Simulation summary

When a W-on-Ga substitution (W$_\text{Ga}$) in Heusler Co$_{2}$GaMn in Fm$\bar{3}$m (1-in-8 replacement) is calculated with r2SCAN meta-GGA, the electronic density of states near the Fermi level (within about 0.4 eV) is 0.660 states/eV per atom, the spin polarization P close to the Fermi level is 12.48 %, the total spin moment m$_{s}$ of the cell is 37.02 μB and the maximum site-projected spin moment is 3.240 μB.

We ran BLYP on Au$_{2}$ScY$_{2}$ in P4/mbm and found that its electronic density of states near the Fermi level (within about 0.2 eV) is 1.411 states/eV per atom.